First-principles data

r2SCAN+rVV10 shifted to the HSE06 gap gives C8H8N2O2S4Zn (P-1) a refractive index at 589 nm (at 32° from a) of 1.89, a refractive index at 589 nm (at 14° from b) of 1.90 and a refractive index at 589 nm (at 39° from c) of 2.15.
r2SCAN+U shifted to the HSE06 gap predicts that Co₃TeO₈ (No. 1) has a refractive index at 589 nm (at 30° from a) of 1.38, a refractive index at 589 nm (at 30° from b) of 2.59 and a refractive index at 589 nm (at 7° from c) of 3.07.